Calculated properties

scandium hafnium sulfide Sc2HfS4 (Cmmm); r2SCAN; unscreened plasma energy of free electrons 4.28 eV; least unscreened plasma energy over polarisations 3.93 eV; lowest plasmon 1.95 eV; width of clear window above plasmon 0.00 eV; sunlight absorbed by an opaque piece 56 %; daylight through a 10 nm film 86 %
CeFe3B2 (Cmmm); r2SCAN; unscreened plasma energy of free electrons 3.27 eV; least unscreened plasma energy over polarisations 2.77 eV; lowest plasmon 14.06 eV; plasmonic quality −ε1/ε2 at 633 nm 0.04; sunlight absorbed by an opaque piece 42 %; daylight through a 10 nm film 22 %
strontium calcium copper silicide SrCaCuSi3 (Fmmm); r2SCAN; unscreened plasma energy of free electrons 1.82 eV; least unscreened plasma energy over polarisations 1.41 eV; lowest plasmon 13.54 eV; sunlight absorbed by an opaque piece 59 %; daylight through a 10 nm film 31 %; width of hyperbolic range 0.00 eV
zirconium palladium germanide Zr2Pd9Ge (P4/mmm); r2SCAN; unscreened plasma energy of free electrons 2.17 eV; least unscreened plasma energy over polarisations 1.32 eV; lowest plasmon 9.35 eV; sunlight absorbed by an opaque piece 41 %; daylight through a 10 nm film 11 %; width of hyperbolic range 0.00 eV
SrCaAu3 intermetallic (Cmcm); r2SCAN; unscreened plasma energy of free electrons 4.09 eV; least unscreened plasma energy over polarisations 3.73 eV; lowest plasmon 7.79 eV; plasmonic quality −ε1/ε2 at 633 nm 0.50; sunlight absorbed by an opaque piece 44 %; daylight through a 10 nm film 45 %
platinum gallium oxide PtGaO2 (R-3m); r2SCAN; unscreened plasma energy of free electrons 4.54 eV; least unscreened plasma energy over polarisations 0.49 eV; lowest plasmon 4.80 eV; width of clear window above plasmon 0.00 eV; sunlight absorbed by an opaque piece 55 %; daylight through a 10 nm film 66 %
Mg6CdIn intermetallic (P-6m2); r2SCAN; unscreened plasma energy of free electrons 5.94 eV; least unscreened plasma energy over polarisations 5.81 eV; lowest plasmon 10.88 eV; plasmonic quality −ε1/ε2 at 633 nm 1.6; sunlight absorbed by an opaque piece 15 %; daylight through a 10 nm film 16 %
ScHf3 intermetallic (P63/mmc); r2SCAN; unscreened plasma energy of free electrons 3.20 eV; least unscreened plasma energy over polarisations 3.08 eV; lowest plasmon 8.43 eV; sunlight absorbed by an opaque piece 44 %; daylight through a 10 nm film 19 %; width of hyperbolic range 0.00 eV
ZrTa4Ir5 (P4/mmm); r2SCAN; unscreened plasma energy of free electrons 6.59 eV; least unscreened plasma energy over polarisations 5.86 eV; lowest plasmon 14.20 eV; sunlight absorbed by an opaque piece 39 %; daylight through a 10 nm film 19 %; width of hyperbolic range 0.00 eV
CaMg5Ga2 intermetallic (Immm); r2SCAN; unscreened plasma energy of free electrons 4.69 eV; least unscreened plasma energy over polarisations 4.52 eV; lowest plasmon 11.66 eV; plasmonic quality −ε1/ε2 at 633 nm 0.42; sunlight absorbed by an opaque piece 35 %; daylight through a 10 nm film 17 %
nickel selenide Ni5Se8 (F-43m); r2SCAN; unscreened plasma energy of free electrons 2.93 eV; lowest plasmon 5.26 eV; plasmonic quality −ε1/ε2 at 633 nm 0.19; sunlight absorbed by an opaque piece 43 %; daylight through a 10 nm film 30 %; mean interband ε2 from 800 to 2500 nm 37
calcium yttrium gold silicide CaYAuSi3 (Fmmm); r2SCAN; unscreened plasma energy of free electrons 3.42 eV; least unscreened plasma energy over polarisations 3.09 eV; lowest plasmon 15.13 eV; sunlight absorbed by an opaque piece 54 %; daylight through a 10 nm film 22 %; width of hyperbolic range 0.00 eV
ZrMnPt2 (I4/mmm); r2SCAN; unscreened plasma energy of free electrons 2.20 eV; least unscreened plasma energy over polarisations 2.14 eV; lowest plasmon 13.16 eV; plasmonic quality −ε1/ε2 at 633 nm 0.20; sunlight absorbed by an opaque piece 42 %; daylight through a 10 nm film 23 %
Ca3Al8 intermetallic (Immm); r2SCAN; unscreened plasma energy of free electrons 4.49 eV; least unscreened plasma energy over polarisations 2.47 eV; lowest plasmon 13.15 eV; plasmonic quality −ε1/ε2 at 633 nm 0.02; sunlight absorbed by an opaque piece 40 %; daylight through a 10 nm film 18 %
strontium palladium phosphide Sr2Pd12P7 (P-3); r2SCAN; unscreened plasma energy of free electrons 2.58 eV; least unscreened plasma energy over polarisations 2.23 eV; lowest plasmon 15.99 eV; plasmonic quality −ε1/ε2 at 633 nm 0.36; sunlight absorbed by an opaque piece 44 %; daylight through a 10 nm film 34 %
manganese nickel germanide Mn2Ni3Ge (R-3m); r2SCAN; unscreened plasma energy of free electrons 2.88 eV; least unscreened plasma energy over polarisations 2.53 eV; lowest plasmon 18.39 eV; plasmonic quality −ε1/ε2 at 633 nm 0.12; sunlight absorbed by an opaque piece 40 %; daylight through a 10 nm film 22 %